compound  space group  case  theory  remark  substitutional energy [eV]
AgNCO  R-3  In dopant on an Ag site (In_{Ag}), 1/6 substitution  r2SCAN  -  -0.03
YbCdGe  P31m  Zn dopant on a Cd site (Zn_{Cd}), 1/9 substitution  r2SCAN  -  -0.02
AlB2-type ScB2  P6/mmm  Mn dopant on a Sc site (Mn_{Sc}), 1/8 substitution  r2SCAN  doubtful  1.95
Chevrel-phase Mo3Te4  -  Hf dopant on a Mo site (Hf_{Mo}), 1/12 substitution  LDA  doubtful: it includes the strain energy of another functional's geometry  -0.25
MgZn5SeTe5  P1  Bi dopant on a Zn site (Bi_{Zn}) (site 1 of 5), 1/10 substitution  PBEsol+D3  doubtful: it includes the strain energy of another functional's geometry  1.95
MgPt5As  P4/mmm  Li dopant on a Mg site (Li_{Mg}), 1/4 substitution  PBEsol  -  1.19
NbCrN  P4/nmm  Cu substituting for Cr, 1 in 8  HSE06  -  0.96
Co2HfSi2  I4/mmm  Sb dopant on a Si site (Sb_{Si}), 1/10 substitution  r2SCAN  -  2.49
LiC2HO2  P-1  S dopant on an O site (S_{O}) (site 2 of 2), 1/16 substitution  r2SCAN+D3(BJ)  doubtful: the cell isn't fully relaxed  3.02
BaCoGa6  P4/mmm  Cu dopant on a Co site (Cu_{Co}), 1/4 substitution  r2SCAN+rVV10  -  -0.47
NiSi2  Fm-3m  Be substituting for Ni, 1 in 8  MACE-MPA-0 (machine-learned potential)  -  2.26
FeCo5Ga2  I4/mmm  Al dopant on a Ga site (Al_{Ga}), 1/8 substitution  PET-OMat-S (machine-learned potential)  -  -0.60